Relaxed structures from a DFT study of interstitial H at the (101) twin boundary in monoclinic HfO2

They can include metastable forms and reference structures, such as a clean host or a free molecule. Learned potentials proposed many of the starting structures, and made any amorphous part.

A periodic cell (HHf80O160, charge -1), relaxed in r2SCAN:
241
Lattice="5.1817 7.9432 0 -5.1817 7.9432 0 0 0 33.8204" pbc="T T T"
O -3.837 6.006 0.212
O 1.345 6.006 0.213
Hf -2.712 7.97 0.152
Hf 2.47 7.97 0.153
O -1.037 9.142 0.328
O 4.145 9.141 0.328
O -1.599 6.888 1.522
O 3.583 6.888 1.522
O 1.249 3.83 1.588
O 1.248 11.773 1.588
Hf -0.191 5.447 1.655
Hf -0.19 13.391 1.655
Hf 0.196 2.007 1.766
O -1.372 3.699 1.845
Hf 0.196 9.95 1.766
O -1.372 11.644 1.845
O -3.609 8.423 1.933
O 1.572 8.423 1.933
O 1.273 5.877 3.176
O -0.992 8.954 3.152
O 4.19 8.954 3.153
O 1.272 13.821 3.176
Hf -2.366 7.47 3.387
Hf 2.816 7.47 3.387
Hf 2.383 4.044 3.477
Hf 2.383 11.988 3.476
O 0.956 2.595 3.707
O -1.251 5.655 3.679
O 0.956 10.538 3.707
O -1.251 13.599 3.679
O -1.658 3.011 4.828
O -1.658 10.955 4.828
O -3.861 7.919 4.853
O 1.321 7.92 4.852
Hf -0.219 1.588 5.053
Hf -0.219 9.531 5.052
Hf 0.22 6.095 5.162
Hf 0.22 14.037 5.163
O -1.337 7.705 5.348
O 3.845 7.705 5.348
O 1.698 4.713 5.382
O 1.698 12.656 5.382
O 1.263 2.034 6.541
O -0.889 5.021 6.517
O 1.263 9.977 6.54
O -0.888 12.963 6.518
Hf -2.367 3.636 6.743
Hf -2.367 11.58 6.745
Hf -2.812 8.153 6.843
Hf 2.369 8.153 6.843
O -1.256 9.756 7.034
O 3.926 9.755 7.034
O -4.3 6.782 7.076
O 0.881 6.783 7.075
O 1.333 4.088 8.223
O -1.711 7.061 8.191
O 3.47 7.059 8.189
O 1.333 12.03 8.224
Hf -0.222 5.688 8.425
Hf -0.221 13.631 8.428
Hf 0.221 2.26 8.523
Hf 0.22 10.202 8.523
O -1.334 3.859 8.724
O -1.334 11.802 8.726
O -3.466 8.836 8.756
O 1.713 8.833 8.757
O -3.923 6.138 9.912
O 1.256 6.138 9.91
O -0.88 9.109 9.877
O 4.306 9.104 9.872
Hf -2.372 7.739 10.105
Hf 2.815 7.737 10.102
Hf 2.367 4.31 10.207
Hf 2.367 12.253 10.203
O 0.883 2.932 10.435
O -1.263 5.912 10.405
O 0.884 10.872 10.434
O -1.261 13.855 10.403
O -1.709 3.217 11.558
O -3.843 8.196 11.597
O 1.337 8.188 11.598
O -1.703 11.174 11.568
Hf -0.219 1.846 11.79
Hf -0.221 9.796 11.789
Hf 0.223 6.365 11.881
Hf 0.223 14.303 11.896
O 1.665 4.949 12.118
O -1.319 7.968 12.096
O 3.854 7.963 12.088
O 1.661 12.878 12.115
O -0.956 5.323 13.22
O -0.936 13.289 13.235
O 1.252 2.306 13.281
O 1.26 10.219 13.29
Hf -2.404 3.869 13.463
Hf -2.378 11.856 13.475
Hf -2.803 8.428 13.563
Hf 2.37 8.4 13.56
O -1.266 2.046 13.769
O 0.969 6.936 13.795
O -4.191 6.959 13.789
O -1.259 10.022 13.775
O -1.57 7.441 14.995
O 3.611 7.466 14.981
O 1.348 4.311 15.099
Hf -0.245 5.85 15.115
O 1.35 12.235 15.068
Hf -0.166 13.893 15.183
Hf 0.233 2.506 15.285
O -1.288 4.067 15.332
Hf 0.202 10.49 15.299
O -1.261 12.084 15.35
O -3.547 9.007 15.438
O 1.563 8.97 15.471
H 0.851 7.775 16.077
O 1.015 6.889 16.547
O -4.102 6.759 16.626
O -1.313 9.889 16.736
O 3.869 9.859 16.738
Hf -2.422 7.92 16.786
Hf 2.92 7.966 16.832
Hf -2.415 3.95 17.098
O -1.256 5.875 17.107
O 3.865 5.955 17.13
Hf -2.428 11.897 17.066
O 1.047 2.822 17.225
O 1.053 10.776 17.23
O 1.624 5.105 18.371
O 1.663 13.004 18.444
O -1.214 8.093 18.495
Hf 0.211 6.504 18.619
O 4.002 8.117 18.565
Hf 0.253 14.437 18.57
Hf -0.129 1.994 18.699
O -3.761 8.262 18.747
O 1.416 8.257 18.734
Hf -0.163 9.931 18.67
O -1.569 3.468 18.876
O -1.577 11.439 18.86
O 1.014 3.019 20.066
O -1.236 6.056 20.092
O 3.941 6.056 20.085
O 0.997 10.946 20.063
Hf -2.793 4.463 20.312
Hf 2.401 4.491 20.289
Hf -2.358 7.898 20.388
Hf 2.833 7.902 20.392
O -0.906 1.395 20.649
O -3.904 6.294 20.593
O 1.27 6.296 20.584
O -0.908 9.321 20.614
O -3.481 8.949 21.737
O 1.693 8.943 21.74
O -1.299 4.018 21.774
O -1.307 11.96 21.758
Hf 0.245 2.417 21.976
Hf 0.238 10.349 21.963
Hf -0.196 5.842 22.086
Hf -0.198 13.786 22.072
O 1.363 4.25 22.262
O -1.684 7.217 22.296
O 3.494 7.214 22.296
O 1.356 12.179 22.264
O -4.28 6.925 23.427
O 0.903 6.925 23.433
O -1.239 1.96 23.46
O -1.241 9.904 23.452
Hf -2.794 8.301 23.654
Hf 2.387 8.303 23.656
Hf -2.351 3.783 23.76
Hf -2.35 11.73 23.754
O 1.277 2.186 23.951
O -0.86 5.154 23.994
O 1.275 10.127 23.95
O -0.858 13.094 23.985
O 1.732 4.881 25.104
O -1.318 7.847 25.134
O 3.864 7.846 25.135
O 1.731 12.823 25.105
Hf 0.238 6.249 25.345
Hf 0.237 14.191 25.339
Hf -0.204 1.731 25.434
Hf -0.205 9.675 25.432
O -3.832 8.075 25.639
O 1.351 8.077 25.642
O -1.698 3.102 25.672
O -1.696 11.046 25.669
O 0.895 2.824 26.787
O -1.242 5.797 26.827
O 0.894 10.767 26.787
O -1.241 13.74 26.826
Hf 2.383 4.193 27.016
Hf 2.382 12.138 27.019
Hf -2.353 7.621 27.117
Hf 2.829 7.621 27.118
O -3.907 6.019 27.322
O 1.276 6.017 27.323
O -0.876 9.005 27.343
O 4.307 9.004 27.343
O -1.327 3.742 28.512
O -3.472 8.694 28.48
O 1.709 8.694 28.48
O -1.327 11.686 28.512
Hf 0.23 2.133 28.7
Hf 0.23 10.076 28.699
Hf -0.209 5.567 28.809
Hf -0.209 13.511 28.808
O 1.332 3.957 29.011
O -1.647 6.992 29.033
O 3.535 6.992 29.034
O 1.332 11.9 29.011
O -4.217 6.572 30.156
O 0.964 6.572 30.156
O -1.242 9.634 30.183
O 3.939 9.635 30.183
Hf -2.792 8.021 30.385
Hf 2.389 8.021 30.385
Hf -2.359 11.447 30.475
Hf 2.823 11.447 30.476
O -0.986 4.989 30.709
O -3.903 9.854 30.687
O 1.279 9.854 30.687
O -0.986 12.931 30.708
O 1.576 4.455 31.929
O 1.576 12.397 31.929
O -1.368 7.674 32.014
O 3.814 7.675 32.014
Hf 0.199 5.982 32.096
Hf 0.2 13.924 32.096
Hf -0.187 1.478 32.205
Hf -0.187 9.422 32.205
O -1.595 2.919 32.342
O -3.93 7.804 32.275
O 1.252 7.804 32.275
O -1.595 10.862 32.342
O -1.038 5.173 33.533
O -1.038 13.116 33.533
Hf 2.47 3.998 33.71
O -3.836 9.978 33.651
O 1.347 9.978 33.651
Hf 2.47 11.941 33.711

A periodic cell (HHf80O160, charge -1), relaxed in r2SCAN:
241
Lattice="5.1817 7.9432 0 -5.1817 7.9432 0 0 0 33.8204" pbc="T T T"
Hf -2.738 8.134 0.141
Hf 2.443 8.134 0.141
O -3.859 6.169 0.194
O 1.322 6.169 0.194
O -1.066 9.313 0.312
O 4.115 9.312 0.311
O -1.619 7.06 1.504
O 3.562 7.06 1.504
O 1.22 3.997 1.572
Hf -0.215 5.617 1.649
O 1.219 11.94 1.572
Hf -0.215 13.56 1.648
Hf 0.171 2.174 1.755
O -1.4 3.873 1.825
Hf 0.17 10.117 1.759
O -1.4 11.816 1.826
O -3.639 8.586 1.913
O 1.542 8.585 1.914
O -1.022 9.132 3.137
O 4.157 9.133 3.133
O -3.929 6.045 3.158
O 1.254 6.043 3.159
Hf -2.386 7.642 3.377
Hf 2.793 7.641 3.376
Hf 2.362 4.209 3.47
Hf 2.36 12.153 3.469
O 0.942 2.755 3.685
O -1.27 5.831 3.659
O 0.941 10.699 3.687
O -1.271 13.773 3.658
O -1.663 3.195 4.808
O -3.879 8.089 4.831
O 1.301 8.088 4.833
O -1.662 11.134 4.811
Hf -0.238 1.761 5.043
Hf -0.234 9.702 5.052
Hf 0.202 6.26 5.157
Hf 0.202 14.207 5.152
O -1.352 7.88 5.329
O 3.83 7.882 5.326
O 1.674 4.871 5.363
O 1.673 12.817 5.361
O 1.251 2.203 6.516
O -0.916 5.203 6.501
O 1.252 10.146 6.521
O -0.917 13.145 6.497
Hf -2.387 3.813 6.74
Hf -2.377 11.75 6.74
Hf -2.825 8.32 6.838
Hf 2.355 8.324 6.84
O -1.271 1.998 7.008
O -4.304 6.94 7.048
O -1.27 9.934 7.019
O 0.877 6.944 7.052
O 1.319 4.258 8.203
O -1.712 7.244 8.173
O 3.488 7.249 8.168
O 1.314 12.201 8.206
Hf -0.226 5.866 8.43
Hf -0.23 13.799 8.418
Hf 0.207 2.437 8.511
Hf 0.209 10.362 8.557
O -1.347 4.05 8.706
O -3.499 8.996 8.73
O 1.698 8.989 8.728
O -1.346 11.981 8.707
O 4.254 9.334 9.848
O -3.937 6.318 9.877
O 1.266 6.309 9.887
O -0.907 9.285 9.868
Hf -2.389 7.918 10.099
Hf 2.82 7.906 10.099
Hf -2.836 4.487 10.207
Hf 2.36 4.469 10.218
O 0.895 3.079 10.404
O -1.246 6.108 10.385
O 3.913 6.08 10.391
O 0.913 11.022 10.434
O 1.34 8.369 11.517
O -1.664 3.487 11.569
O -3.891 8.372 11.581
O -1.688 11.34 11.565
Hf -0.249 2.043 11.774
Hf 0.204 6.574 11.885
Hf -0.189 9.894 11.866
Hf 0.191 14.495 11.89
O 1.616 5.085 12.099
O -1.404 8.121 12.052
O 3.835 8.181 12.066
O 1.701 13.147 12.084
O 1.267 10.664 13.213
O -0.988 13.497 13.226
O 1.213 2.467 13.26
O -0.936 5.644 13.294
Hf -2.379 11.971 13.428
Hf -2.386 4.14 13.471
Hf -2.856 8.591 13.537
Hf 2.275 8.749 13.528
O -1.294 2.29 13.753
O -4.201 7.097 13.796
O -1.356 10.148 13.769
O 1.315 6.88 13.866
H 2.08 6.282 14.019
O -1.585 7.66 15.028
O 3.609 7.656 15.013
O 1.346 4.418 15.126
O 1.358 12.388 15.145
Hf -0.263 6.111 15.24
Hf 0.159 10.572 15.213
Hf -0.218 14.045 15.166
Hf 0.17 2.679 15.277
O -1.272 12.215 15.32
O -1.273 4.303 15.368
O -3.617 9.179 15.41
O 1.638 9.228 15.424
O -4.174 6.944 16.622
O 1.006 6.975 16.623
O -1.359 2.13 16.736
Hf 2.717 8.112 16.749
O -1.389 10.067 16.733
Hf -2.509 8.123 16.785
Hf -2.531 4.1 17.034
Hf -2.476 12.046 17.023
O 3.835 6.047 17.114
O -1.359 6.08 17.123
O 1.028 2.928 17.239
O 1.007 10.861 17.229
O 1.575 5.203 18.405
O 1.569 13.138 18.419
O -1.28 8.261 18.489
O 3.904 8.257 18.479
Hf 0.162 14.581 18.538
Hf 0.177 6.651 18.558
Hf -0.228 2.144 18.654
Hf -0.224 10.08 18.652
O -1.609 3.661 18.839
O -3.841 8.39 18.766
O 1.333 8.398 18.794
O -1.598 11.608 18.84
O 0.957 3.139 20.057
O -1.294 6.214 20.083
O 3.884 6.216 20.081
O 0.956 11.081 20.059
Hf -2.84 4.611 20.272
Hf 2.343 4.611 20.262
Hf -2.41 8.041 20.365
Hf 2.772 8.044 20.363
O -0.989 1.55 20.608
O -3.952 6.424 20.584
O 1.23 6.421 20.584
O -0.994 9.494 20.614
O -3.554 9.07 21.731
O 1.63 9.071 21.733
O -1.35 4.17 21.759
O -1.351 12.116 21.757
Hf 0.192 2.551 21.941
Hf 0.19 10.494 21.94
Hf -0.246 5.989 22.053
Hf -0.246 13.934 22.051
O 1.307 4.377 22.253
O -1.716 7.378 22.287
O 3.466 7.38 22.287
O 1.307 12.321 22.255
O -1.291 2.115 23.446
O -4.317 7.06 23.421
O 0.865 7.06 23.421
O -1.292 10.059 23.447
Hf -2.841 8.444 23.634
Hf 2.341 8.444 23.634
Hf -2.399 3.935 23.736
Hf -2.398 11.879 23.734
O 1.232 2.325 23.937
O 1.232 10.269 23.938
O -0.917 5.311 23.978
O -0.917 13.255 23.977
O 1.678 5.02 25.093
O -1.359 8.004 25.126
O 3.822 8.005 25.127
O 1.679 12.963 25.094
Hf 0.193 6.395 25.323
Hf 0.193 14.338 25.322
Hf -0.247 1.887 25.417
Hf -0.248 9.83 25.417
O -3.877 8.222 25.627
O 1.305 8.222 25.627
O -1.729 3.265 25.658
O -1.729 11.209 25.658
O 0.862 2.971 26.774
O -1.285 5.959 26.817
O 0.862 10.914 26.774
O -1.285 13.902 26.817
Hf 2.344 4.346 27.003
Hf 2.344 12.289 27.004
Hf -2.395 7.78 27.105
Hf 2.787 7.78 27.105
O -3.944 6.168 27.307
O 1.238 6.168 27.307
O -0.924 9.169 27.33
O 4.258 9.169 27.33
O -1.362 3.907 28.5
O -3.52 8.843 28.467
O 1.662 8.843 28.467
O -1.362 11.85 28.5
Hf 0.192 2.29 28.687
Hf 0.192 10.233 28.687
Hf -0.245 5.731 28.8
Hf -0.245 13.674 28.8
O 1.294 4.112 28.994
O -1.676 7.161 29.02
O 3.506 7.161 29.02
O 1.294 12.055 28.994
O -4.242 6.727 30.142
O 0.939 6.727 30.142
O -1.28 9.801 30.167
O 3.902 9.801 30.167
Hf -2.825 8.184 30.376
Hf 2.357 8.184 30.376
Hf -2.394 3.67 30.466
Hf -2.394 11.613 30.466
O 1.246 2.071 30.669
O -1.021 5.156 30.695
O 1.246 10.015 30.669
O -1.021 13.099 30.695
O 1.542 4.614 31.915
O 1.542 12.557 31.915
O -1.396 7.843 31.997
O 3.785 7.842 31.997
Hf 0.172 6.145 32.086
Hf 0.172 14.088 32.086
Hf -0.216 1.646 32.198
Hf -0.216 9.59 32.2
O -1.623 3.088 32.325
O -3.959 7.968 32.26
O 1.222 7.968 32.26
O -1.623 11.031 32.325
O -1.066 5.342 33.518
O -1.066 13.285 33.518
O 1.318 2.202 33.632
O 1.318 10.145 33.633
Hf 2.443 4.167 33.703
Hf 2.443 12.11 33.703

A periodic cell (HHf80O160, charge -1), relaxed in r2SCAN:
241
Lattice="5.1817 7.9432 0 -5.1817 7.9432 0 0 0 33.8204" pbc="T T T"
O -3.898 6.045 0.229
O 1.285 6.044 0.229
Hf -2.775 8.009 0.174
Hf 2.407 8.009 0.173
O -1.1 9.183 0.346
O 4.081 9.183 0.346
O -1.66 6.93 1.539
O 3.522 6.93 1.539
O 1.186 3.871 1.606
O 1.186 11.814 1.606
Hf -0.252 5.489 1.678
Hf -0.252 13.432 1.678
Hf 0.134 2.048 1.789
Hf 0.134 9.992 1.788
O -1.434 3.742 1.863
O -1.434 11.685 1.863
O -3.671 8.465 1.951
O 1.51 8.465 1.951
O 1.214 5.92 3.194
O -1.053 8.997 3.171
O 4.129 8.997 3.172
O 1.214 13.863 3.193
Hf -2.425 7.512 3.408
Hf 2.756 7.513 3.408
Hf 2.323 4.086 3.499
Hf 2.324 12.029 3.499
O 0.894 2.64 3.725
O -1.307 5.7 3.696
O 0.895 10.583 3.725
O -1.308 13.643 3.696
O -1.716 3.054 4.847
O -1.716 10.998 4.845
O -3.919 7.965 4.868
O 1.262 7.965 4.869
Hf -0.276 1.631 5.077
Hf -0.278 9.574 5.074
Hf 0.163 6.139 5.187
Hf 0.163 14.083 5.183
O 1.645 4.76 5.402
O -1.395 7.748 5.366
O 3.787 7.747 5.366
O 1.646 12.705 5.402
O -0.937 5.059 6.537
O -0.941 13.002 6.536
O 1.209 2.08 6.557
O 1.209 10.025 6.557
Hf -2.426 11.621 6.767
Hf 2.761 11.625 6.766
Hf -2.867 8.198 6.866
Hf 2.315 8.199 6.863
O -1.308 9.801 7.049
O -4.365 6.838 7.093
O 0.821 6.835 7.097
O 3.875 9.801 7.053
O 1.279 4.135 8.241
O -1.764 7.097 8.201
O 3.404 7.1 8.204
O 1.278 12.083 8.241
Hf -0.282 13.673 8.439
Hf 0.168 2.305 8.55
Hf -0.268 5.723 8.452
Hf 0.17 10.254 8.537
O -1.395 3.898 8.742
O -1.39 11.836 8.746
O -3.503 8.897 8.779
O 1.679 8.899 8.778
O -3.961 6.21 9.907
O 1.212 6.176 9.941
O -0.9 9.133 9.88
O 4.268 9.128 9.899
Hf -2.392 7.785 10.111
Hf 2.751 7.776 10.118
Hf 2.327 4.347 10.236
Hf 2.311 12.297 10.224
O -1.307 5.942 10.417
O -1.291 13.897 10.413
O 0.786 3.028 10.465
O 0.8 10.945 10.456
O -1.8 3.248 11.579
O 1.288 8.236 11.614
O -3.875 8.311 11.583
O -1.807 11.155 11.588
Hf -0.295 1.899 11.808
Hf -0.285 9.819 11.8
Hf 0.229 14.463 11.805
Hf 0.17 6.397 11.917
O -1.367 7.987 12.108
O 3.807 7.971 12.115
O 1.613 12.96 12.139
O 1.699 5.046 12.172
H -0.068 12.477 13.054
O -0.964 5.34 13.242
O -0.802 13.114 13.151
O 1.181 2.358 13.294
O 1.168 10.306 13.286
Hf -2.43 3.937 13.493
Hf -2.537 11.799 13.525
Hf -2.869 8.451 13.582
Hf 2.296 8.468 13.573
O -1.334 2.089 13.793
O -4.313 7.021 13.781
O 0.881 7.021 13.813
O -1.333 10.028 13.801
O 3.489 7.405 14.966
O -1.679 7.455 15.01
O 1.273 4.32 15.132
O 1.278 12.283 15.08
Hf -0.253 5.973 15.201
Hf 0.129 2.54 15.339
Hf 0.145 10.495 15.319
O -1.344 12.137 15.32
Hf -0.206 13.94 15.252
O -1.334 4.15 15.375
O -3.621 9.054 15.441
O 1.564 9.062 15.443
O 0.981 6.806 16.633
O -4.194 6.823 16.654
O -1.39 9.936 16.746
Hf 2.687 7.941 16.791
Hf -2.498 7.975 16.807
O 3.796 9.901 16.753
Hf -2.5 3.989 17.1
O -1.385 5.949 17.143
Hf -2.5 11.938 17.074
O 3.796 5.947 17.152
O 0.984 10.792 17.246
O 0.985 2.828 17.26
O 1.552 5.077 18.445
O -1.305 8.141 18.524
O 3.871 8.124 18.526
O 1.558 13.028 18.453
Hf 0.151 6.524 18.568
Hf 0.147 14.466 18.597
Hf -0.239 1.997 18.694
Hf -0.24 9.958 18.69
O -3.868 8.284 18.784
O 1.313 8.287 18.77
O -1.634 3.521 18.875
O -1.637 11.47 18.872
O 0.93 3.015 20.086
O -1.32 6.086 20.105
O 3.862 6.082 20.112
O 0.933 10.963 20.083
Hf -2.865 4.496 20.314
Hf 2.313 4.49 20.304
Hf -2.431 7.919 20.395
Hf 2.742 7.915 20.39
O -3.982 6.312 20.613
O 1.202 6.312 20.606
O -1.001 9.366 20.638
O 4.18 9.356 20.641
O -1.374 4.044 21.786
O -3.569 8.955 21.759
O 1.609 8.956 21.756
O -1.376 11.988 21.787
Hf 0.167 2.428 21.975
Hf 0.166 10.374 21.975
Hf -0.271 5.868 22.083
Hf -0.276 13.812 22.088
O 1.282 4.26 22.28
O -1.745 7.253 22.311
O 3.433 7.253 22.313
O 1.283 12.203 22.281
O -4.346 6.94 23.449
O 0.836 6.941 23.448
O -1.316 9.933 23.474
O 3.865 9.934 23.475
Hf -2.867 8.323 23.664
Hf 2.314 8.324 23.664
Hf -2.423 3.813 23.769
Hf -2.425 11.754 23.767
O 1.205 2.205 23.966
O -0.942 5.188 24.005
O 1.204 10.149 23.965
O -0.942 13.13 24.007
O 1.652 4.899 25.122
O 1.652 12.842 25.123
O -1.388 7.879 25.154
O 3.794 7.879 25.154
Hf -0.276 1.762 25.448
Hf 0.165 6.273 25.353
Hf -0.276 9.705 25.448
Hf 0.165 14.217 25.355
O -1.759 3.14 25.688
O -3.905 8.1 25.657
O 1.277 8.101 25.656
O -1.76 11.082 25.687
O 0.831 2.848 26.805
O -1.314 5.833 26.846
O 0.831 10.791 26.805
O -1.314 13.776 26.846
Hf 2.314 4.223 27.033
Hf 2.314 12.166 27.034
Hf -2.424 7.655 27.135
Hf 2.758 7.655 27.135
O 1.207 6.045 27.338
O 1.207 13.989 27.338
O -0.951 9.042 27.36
O 4.23 9.042 27.36
O -1.393 3.78 28.531
O -3.548 8.721 28.498
O 1.634 8.721 28.498
O -1.394 11.723 28.53
Hf 0.161 2.165 28.717
Hf 0.161 10.109 28.717
Hf -0.276 5.604 28.828
Hf -0.277 13.547 28.829
O 1.263 3.988 29.026
O 1.263 11.931 29.026
O -1.71 7.032 29.051
O 3.472 7.032 29.051
O -4.279 6.604 30.174
O 0.903 6.604 30.174
O -1.311 9.673 30.2
O 3.871 9.673 30.2
Hf -2.858 8.058 30.405
Hf 2.324 8.058 30.405
Hf -2.426 11.486 30.496
Hf 2.756 11.486 30.496
O 1.213 1.946 30.702
O -1.053 5.028 30.726
O 1.213 9.889 30.703
O -1.053 12.971 30.726
O 1.51 4.49 31.947
O 1.51 12.434 31.948
O -1.431 7.714 32.031
O 3.751 7.714 32.031
Hf 0.136 6.019 32.117
Hf 0.136 13.963 32.117
Hf -0.25 1.519 32.228
Hf -0.251 9.462 32.227
O -3.993 7.842 32.292
O 1.189 7.842 32.292
O -1.659 2.959 32.359
O -1.659 10.902 32.359
O -1.1 5.213 33.552
O -1.1 13.156 33.551
O 1.282 2.075 33.667
Hf 2.407 4.039 33.732
O 1.282 10.018 33.667
Hf 2.407 11.982 33.732

A periodic cell (HHf80O160, charge -1), relaxed in r2SCAN:
241
Lattice="5.1817 7.9432 0 -5.1817 7.9432 0 0 0 33.8204" pbc="T T T"
Hf -2.717 7.97 0.129
Hf 2.465 7.971 0.129
O -3.839 6.006 0.185
O 1.342 6.007 0.185
O -1.042 9.145 0.303
O 4.14 9.145 0.303
O -1.6 6.891 1.496
O 3.581 6.891 1.495
O 1.246 3.833 1.562
Hf -0.193 5.45 1.633
O 1.246 11.776 1.562
Hf -0.193 13.393 1.634
Hf 0.194 2.01 1.743
Hf 0.193 9.954 1.744
O -1.375 3.703 1.82
O -1.374 11.646 1.821
O -3.611 8.427 1.908
O 1.572 8.429 1.908
O 1.273 5.884 3.147
O -0.991 8.958 3.128
O 4.191 8.958 3.128
O 1.272 13.827 3.15
Hf -2.365 7.475 3.364
Hf 2.817 7.475 3.364
Hf 2.383 4.05 3.454
Hf 2.382 11.993 3.454
O 0.954 2.603 3.681
O -1.248 5.661 3.652
O 0.953 10.547 3.682
O -1.247 13.605 3.654
O -1.66 3.015 4.803
O -3.857 7.93 4.826
O 1.325 7.931 4.824
O -1.657 10.96 4.804
Hf -0.216 1.595 5.03
Hf -0.216 9.538 5.032
Hf 0.224 6.106 5.133
Hf 0.223 14.048 5.141
O -1.335 7.713 5.325
O 3.847 7.712 5.325
O 1.707 4.728 5.356
O 1.705 12.669 5.359
O 1.267 2.051 6.512
O -0.879 5.028 6.486
O 1.268 9.986 6.517
O -0.88 12.971 6.496
Hf -2.363 3.644 6.721
Hf -2.361 11.591 6.721
Hf -2.808 8.168 6.819
Hf 2.377 8.165 6.823
O 0.883 6.801 7.047
O -1.247 9.767 7.013
O 3.935 9.763 7.011
O -4.299 6.801 7.053
O 1.346 4.11 8.193
O -1.711 7.068 8.165
O 3.47 7.068 8.172
O 1.338 12.045 8.195
Hf -0.213 5.697 8.388
Hf -0.212 13.645 8.406
Hf 0.228 2.286 8.491
Hf 0.228 10.217 8.499
O -1.329 3.872 8.696
O -3.447 8.87 8.735
O 1.728 8.855 8.74
O -1.331 11.815 8.711
O 4.325 9.127 9.843
O -3.918 6.168 9.879
O 1.258 6.15 9.883
O -0.859 9.112 9.856
Hf -2.366 7.754 10.073
Hf 2.828 7.758 10.085
Hf -2.811 4.328 10.177
Hf 2.391 4.346 10.188
O 0.884 2.993 10.414
O -1.252 5.911 10.373
O 0.886 10.897 10.414
O -1.252 13.871 10.385
O -1.707 3.23 11.541
O -1.718 11.176 11.549
O -3.82 8.224 11.57
O 1.362 8.179 11.605
Hf -0.189 1.882 11.747
Hf 0.187 6.355 11.815
Hf -0.21 9.814 11.759
Hf 0.237 14.321 11.869
O 1.716 5.057 12.15
O -1.301 7.96 12.08
O 3.897 7.983 12.06
O 1.723 12.947 12.088
O 1.271 2.334 13.249
O -0.885 5.322 13.237
O 1.268 10.308 13.226
O -0.882 13.256 13.2
Hf -2.377 3.924 13.444
Hf -2.812 8.444 13.53
Hf 2.465 8.534 13.507
Hf -2.363 11.857 13.458
O -1.235 2.065 13.745
O -4.209 6.987 13.77
O 0.801 7.129 13.817
O -1.234 9.997 13.753
H 0.105 7.784 14.022
O 3.53 7.404 14.927
O -1.561 7.445 14.969
O 1.352 4.322 15.082
O 1.364 12.252 15.092
Hf -0.181 13.89 15.154
Hf 0.233 2.513 15.285
O -1.281 4.07 15.342
Hf -0.232 5.839 15.264
Hf 0.22 10.49 15.279
O -1.263 12.067 15.321
O -3.543 9.021 15.399
O 1.63 9.036 15.375
O -4.143 6.79 16.596
O 1.016 6.778 16.603
Hf 2.734 7.913 16.748
O 3.872 9.85 16.708
O -1.327 9.891 16.719
Hf -2.439 7.926 16.759
Hf -2.457 3.92 17.065
O -1.341 5.878 17.102
O 3.85 5.915 17.087
Hf -2.431 11.893 17.052
O 1.045 2.804 17.209
O 1.044 10.717 17.216
O 1.616 5.042 18.406
O 1.601 12.973 18.404
O -1.256 8.078 18.481
O 3.919 8.084 18.484
Hf 0.204 14.429 18.526
Hf -0.182 1.953 18.647
Hf 0.217 6.486 18.556
O 1.364 8.247 18.742
O -3.817 8.254 18.736
Hf -0.193 9.9 18.653
O -1.589 3.463 18.843
O -1.575 11.43 18.842
O 0.984 2.979 20.041
O 0.98 10.918 20.043
O -1.264 6.035 20.064
O 3.918 6.041 20.065
Hf -2.817 4.449 20.27
Hf 2.37 4.45 20.269
Hf -2.385 7.869 20.352
Hf 2.806 7.873 20.351
O -3.926 6.271 20.564
O 1.254 6.271 20.565
O -0.947 9.311 20.597
O 4.244 9.31 20.598
O -1.323 4 21.745
O -3.514 8.914 21.715
O 1.668 8.915 21.715
O -1.322 11.943 21.745
Hf 0.222 2.387 21.931
Hf 0.221 10.328 21.932
Hf -0.221 5.824 22.045
Hf -0.219 13.768 22.041
O 1.337 4.22 22.238
O 1.336 12.161 22.237
O -1.696 7.206 22.27
O 3.487 7.207 22.271
O -1.261 1.947 23.432
O -4.292 6.9 23.404
O 0.888 6.9 23.405
O -1.262 9.889 23.432
Hf -2.813 8.282 23.622
Hf 2.369 8.281 23.621
Hf -2.37 3.768 23.726
Hf -2.369 11.712 23.726
O 1.259 2.164 23.922
O 1.259 10.107 23.922
O -0.886 5.144 23.964
O -0.886 13.088 23.962
O 1.709 4.859 25.079
O -1.333 7.837 25.111
O 3.849 7.837 25.111
O 1.708 12.801 25.079
Hf 0.22 6.232 25.311
Hf 0.22 14.175 25.31
Hf -0.22 1.72 25.404
Hf -0.22 9.663 25.405
O -1.705 3.097 25.645
O -3.849 8.059 25.613
O 1.333 8.059 25.613
O -1.705 11.04 25.644
O 0.886 2.807 26.761
O -1.258 5.791 26.803
O 0.886 10.751 26.761
O -1.258 13.734 26.803
Hf 2.369 4.182 26.99
Hf 2.369 12.125 26.99
Hf -2.368 7.613 27.092
Hf 2.814 7.613 27.092
O 1.263 6.005 27.295
O -0.895 9 27.317
O 4.287 9 27.317
O 1.263 13.948 27.294
O -1.337 3.739 28.487
O -3.491 8.681 28.454
O 1.691 8.681 28.454
O -1.337 11.682 28.487
Hf 0.218 2.125 28.673
Hf 0.218 10.068 28.674
Hf -0.22 5.563 28.785
Hf -0.22 13.507 28.785
O 1.319 3.948 28.982
O -1.654 6.991 29.008
O 3.528 6.991 29.008
O 1.319 11.891 28.982
O -4.222 6.564 30.131
O 0.959 6.564 30.131
O -1.254 9.632 30.156
O 3.928 9.632 30.156
Hf -2.801 8.018 30.362
Hf 2.381 8.018 30.362
Hf -2.369 11.445 30.452
Hf 2.813 11.445 30.452
O -0.996 4.987 30.683
O -3.912 9.85 30.659
O 1.27 9.85 30.659
O -0.996 12.93 30.683
O 1.568 4.451 31.904
O 1.568 12.394 31.903
O -1.374 7.674 31.989
O 3.808 7.675 31.989
Hf 0.194 5.98 32.072
Hf 0.194 13.923 32.073
Hf -0.193 1.479 32.184
O -3.936 7.803 32.248
O 1.246 7.803 32.248
Hf -0.193 9.422 32.184
O -1.601 2.919 32.315
O -1.601 10.862 32.314
O -1.042 5.173 33.508
O -1.041 13.116 33.508
O -3.841 9.979 33.624
O 1.34 9.98 33.623
Hf 2.466 4 33.687
Hf 2.465 11.943 33.687
